Calculated properties

PBEsol run on LaSn2Sb (P4/mmm) (remark: without LO-TO splitting) finished: highest-frequency Γ mode without LO–TO splitting = 145 cm^-1
PET-MAD-S 1.6+D3(BJ) (machine-learned potential) run on monoclinic As₄Se₄Br₃Cl (Cm) (remark: without LO-TO splitting) finished: highest-frequency Γ mode without LO–TO splitting = 271 cm^-1
r²SCAN+D3(BJ) run on CaGa2SiN4 (I-42m), at 6 GPa (remark: without LO-TO splitting) finished: highest-frequency Γ mode without LO–TO splitting = 887 cm^-1
PBEsol run on trigonal CsKSeS (P3m1) (remark: without LO-TO splitting) finished: highest-frequency Γ mode without LO–TO splitting = 365 cm^-1
MACE-MPA-0 (machine-learned potential) run on trigonal NaBaLaI₆ (P3) (remark: without LO-TO splitting) finished: highest-frequency Γ mode without LO–TO splitting = 108 cm^-1
r²SCAN run on rhombohedral Cd₂Ga₂O₅ (R3m) (remark: without LO-TO splitting) finished: highest-frequency Γ mode without LO–TO splitting = 595 cm^-1
HSE06 run on MoSi2-type Ti2Pd (I4/mmm), -2.25% uniaxial strain along [100], other dimensions held (remark: without LO-TO splitting) finished: highest-frequency Γ mode without LO–TO splitting = 339 cm^-1
PBEsol run on monoclinic Be₂Sn₂P₃As (C2), (001) in-plane biaxial strain of -2.4% (remark: without LO-TO splitting) finished: highest-frequency Γ mode without LO–TO splitting = 628 cm^-1
PET-OMat-S (machine-learned potential) run on trigonal BaCaZn₂In₂ (P-3m1) (remark: without LO-TO splitting) finished: highest-frequency Γ mode without LO–TO splitting = 181 cm^-1
PBEsol run on orthorhombic Cs₃Br₂Cl (Cmcm) (remark: without LO-TO splitting) finished: highest-frequency Γ mode without LO–TO splitting = 111 cm^-1
AM05 run on delafossite RhPdO₂ (remark: without LO-TO splitting) finished: highest-frequency Γ mode without LO–TO splitting = 675 cm^-1 [experiment: highest zone-centre phonon 664 cm⁻¹ (delafossite, A1g, highest of Raman-active modes only, Raman scattering)]
PBEsol run on MgAl2HfO6 (R3), on the lattice of MgSc2HfO6 (remark: without LO-TO splitting) finished: highest-frequency Γ mode without LO–TO splitting = 589 cm^-1
PET-OMat-S (machine-learned potential) run on Hf2RuN (Immm) (remark: without LO-TO splitting) finished: highest-frequency Γ mode without LO–TO splitting = 577 cm^-1
r²SCAN run on triclinic BaCu₂GeS₃Se (P1), (100) in-plane biaxial strain of +2% (remark: without LO-TO splitting) finished: highest-frequency Γ mode without LO–TO splitting = 380 cm^-1
PBEsol run on rhombohedral CdAl₄P₄Te (R3m), uniaxial strain ∥ [11-20]: +2% (remark: without LO-TO splitting) finished: highest-frequency Γ mode without LO–TO splitting = 439 cm^-1
r²SCAN run on monoclinic Cs₂AuInH₆ (Cm) (remark: without LO-TO splitting) finished: highest-frequency Γ mode without LO–TO splitting = 2088 cm^-1